Simulation summary

α-cristobalite SiO2(101) surface with 4.9 single silanol groups per nm², band of the O-H stretch of OH bonded to Hf and Si (one mode per cell) at the reacting site after the step O-HfCl(OH)2* + H2O → O-Hf(OH)3* + HCl (earlier: HfCl4 binds at O-H and loses Cl as HCl, then H2O replaces the grafted group's Cl with OH, releasing HCl (twice)), supercell cross-section 1.6 nm²; r²SCAN+rVV10 (remark: the product may have lower forms); d_avg of the bonds involved in the stretching mode: 0.969 Å; axial component of the bond's Cartesian interatomic force constant: 46.2 eV/Å²